Computed values

r2SCAN run on ordered Hf0.5Zr0.5O2 in Pc, No. 7, Si substitutional on Hf complexed with a W substitutional on Hf, polar orthorhombic phase, Hf and Zr in alternate (001) planes, charge +2, atom: W with 7 O at 1.85 to 2.25 Å, part of the defect finished: ground-state partial charge on tungsten from Bader analysis = 3.07 e
r2SCAN run on Ta5N6 in P6_3/mcm, No. 193, migration of the W interstitial finished: Bader charge on W at the saddle point = 1.46 e, μ(W) at the transition state = 0.01 μ_B, relaxation volume ΔV_rel at the transition state = 14.9 Å³, shortest W-N interatomic distance at the saddle point = 2.19 Å, shortest W-Ta interatomic distance at the saddle point = 2.73 Å
r2SCAN run on interstitial W in amorphous Al3O3N, charge state +3, averaged over cells (remark: a learned potential made the glass; an electronic state is unsure) finished: Bader charge on the tungsten (W) atom at the migration transition state = 1.73 e, M_tot at the migration TS = 3 μ_B, shortest interatomic distance to W at the migration transition state = 1.94 Å, strain energy of the amorphous host at the migration saddle point = 7.76 eV
r2SCAN run on W(001)/o-Hf0.5Zr0.5O2/W(001) heterostructure with excess O at an areal density of 6.0 nm⁻², W atom (bonded to 2 O at 2.08 to 2.09 Å and 7 W at 2.66 to 3.47 Å; 2.8 Å from the defect's centre; in the electrode's outer plane that the polarization points towards) at F on O's site (2.4 Å into the orthorhombic Hf0.5Zr0.5O2 from the electrode's outer plane that the polarization points towards) in a stack (remark: one small model of the interface; the stack has a lower, rebuilt form) finished: Bader atomic charge QB(W) in the electronic ground state = 0.78 e